[LDA + Kubo-Greenwood on PBEsol geometries] Al3Ir in P63/mmc, randomly placed Ir vacancies, 6.2 per 100 lattice sites, or 25% of the Ir sites, atoms at rest, averaged over directions (remark: not checked against measurements; the perfect host distorts too; many defects may have changed form on relaxing): residual resistivity ρ_0 = 168 μΩ cm, specific residual resistivity of the defects ρ_0/c = 27 μΩ cm per % of sites
[LAK on r2SCAN geometries] amorphous In-Ga-Zn-O (In:Ga:Zn = 1:3:2), Ga atom (neighbours O at 1.84, 1.85, 1.86 and 1.92 Å; nearest metal Zn at 2.82 Å; 4.86 Å from the defect) at an O vacancy holding one H (charge 0; as H on metal; the missing O was bonded to 1 Ga and 3 Zn; nearest metals Zn at 1.4 Å, Ga at 1.8 Å, Ga at 3.2 Å, Zn at 3.4 Å and Ga at 3.6 Å) (remark: not checked against measurements; a learned potential made the glass; the isotropic part lacks core polarization; this form is never the stable one in HSE06): Ga-69 isotropic HFCC = 70.9 MHz, smallest-magnitude principal value of the ⁶⁹Ga hyperfine tensor = 67.8 MHz, ⁶⁹Ga hyperfine coupling A_yy (intermediate-magnitude principal value) = 67.9 MHz, ⁶⁹Ga hyperfine tensor eigenvalue of greatest magnitude = 77.0 MHz
[rev-vdW-DF2] CHCHC/RuAl(100) (Al-terminated): nearest-neighbour C_ads–Al_surf distance = 1.95 Å, nearest-neighbour C_ads–Ru_surf distance = 2.52 Å, intra-adsorbate C–C bond length = 1.40 Å, intra-adsorbate C–H bond length = 1.10 Å
[DFT (PBEsol)] wurtzite AlN with Gd on 16.7% of the cation sites, (0001) film at -2% biaxial strain, one quasi-random Al40Gd8N48 cell, uniform polarization reversal through the layered hexagonal structure (remark: the same calculation in r2SCAN+rVV10 missed its lab check; real films switch at far lower fields): intrinsic coercive field from max. dE/dP along the path, forward switching = 43.0 MV/cm, theoretical intrinsic coercivity from the steepest slope of the polarization-reversal path, backward = 42.3 MV/cm
[DFT-LDA] w-Al0.75Sc0.25N:Ga with Ga at 33.3% of cation sites, fully relaxed, single Al20Ga16Sc12N48 SQS (remark: the same calculation in r2SCAN+rVV10 missed its lab check): kt2 (electromechanical coupling) = 12.1 %
[r2SCAN with HSE06 band edges] tetragonal PbTiO3 in P4mm, interstitial Cu (remark: a lower state may be missing; less sure for a partly filled d or f shell; the host's gap is unsure): (+3/+2) charge transition level above the VBM = 0.49 eV, (+3/+2) charge transition level below the CBM = 2.57 eV, (+2/+1) charge transition level above the VBM = 1.64 eV, (+2/+1) charge transition level below the CBM = 1.42 eV
[PBEsol+SOC + Landauer transport] the (307)[010] symmetric tilt grain boundary in C11b WSi2 (remark: the same calculation in r2SCAN missed its lab check on pure metals' clean boundaries; sensitive to the cell, as the crystal has few channels): RA = 7.52 fΩ m², electron reflection coefficient R (mean) = 55.3 %, ballistic Landauer conductance per unit area = 0.07349 ×10¹⁵ S/m²
[transition-state theory on rev-vdW-DF2//r2SCAN+rVV10] amorphous SiO2 with 4.1 OH/nm², reaction O-[C4H12NSi]* + MoO2Br2 → O-MoOBr2(O[C4H12NSi])* at a full inhibitor layer of bis(dimethylamino)dimethylsilane (bound by SiMe2(NMe2)2 + H* → SiC4H12N* + C2H7N; 2.1 per nm²), less one molecule per cell,, surface cell area 1.45 nm², p = 10 Pa (remark: not checked against measurements; an unconfirmed saddle; one patch of a glass that a learned potential made; the reference layer relaxed to a lower form; the slab has a lower form; with estimated vibrations): log10(k/s⁻¹) from the adsorbed state at 400 °C = 0.1
[r2SCAN meta-GGA] interstitial chlorine in low-density amorphous InGaZnO4 (5.53 g/cm³), average over sites, Fermi energy at the conduction band bottom, with respect to ½Cl2 (remark: a learned potential made the glass; not checked against measurements): defect formation energy, q = -1 = -1.17 eV
[r2SCAN-D4//ωB97X-D3(BJ)] gas-phase ion-pair formation e⁻ + MoCpCl(CO)2 → MoCp(CO)2⁺ + Cl⁻ + e⁻ (remark: not checked against measurements; a ground state's spin is unsure): thermochemical onset at 0 K = 7.43 eV
[ωB97M-V//ωB97X-D3(BJ)] gaseous GeF4(thf), name: tetrafluoro(tetrahydrofuran)germanium: change in cation energy upon optimization from the neutral structure to loosely bound fragments = -1.49 eV
[rev-vdW-DF2 with HSE06 band edges] c-BAs, Mg_B, using elemental reference phases for the atomic chemical potentials (remark: not checked against measurements): defect formation energy with E_F halfway between the VBM and CBM = 2.49 eV, favoured charge state with the Fermi energy at the middle of the band gap = -1 e
[PBEsol ΔSCF on r2SCAN geometries] bixbyite In2O3 in Ia-3, Hf on In's site next to a vacancy of In, charge -2, on the In site with 6 O at 2.18 Å and the In site with 6 O at 2.13 to 2.23 Å, atom: Hf with 6 O at 1.97 to 2.24 Å, part of the defect (remark: such values missed their lab check, which had only other elements; the frozen core may make Hf's shifts 10 to 20% too large): Hf 4f core-level binding energy shift relative to substitutional Hf on the In site in charge state +1 = -1.29 eV
[r2SCAN+rVV10] 4H-SiC(000-1) with a monolayer of H (one on each outermost C atom), etch step (*Si)3CH + H2O(g) → (*Si)3C(OH) + H2(g) (H2O replacing H), 0.98 nm² supercell (remark: on the hexagonally stacked one of this polytype's two terraces): ΔE_ZPE, adsorbed reactant to TS = -0.17 eV, transition-state ZPVE relative to that of the separated reactants = -0.14 eV, change in zero-point energy upon adsorption, before reaction = 0.03 eV, zero-point energy correction to the reaction energy from separated reactants to separated products = -0.20 eV
[RPBE-D3//r2SCAN+rVV10] HfCl4 adsorbed on fluorinated MgO(111), with 13.1 bridging F per nm², intact molecule, surface coverage 1.09 nm^-2 (remark: not checked against measurements): E_ad (negative values indicate attraction to the surface) = -0.46 eV
[ωB97X-D3(BJ)] gaseous In(NHMe)⁻, doublet, anion of: (methylamido)indium (remark: more diffuse functions might bind the anion more): In–N interatomic distance = 2.124 Å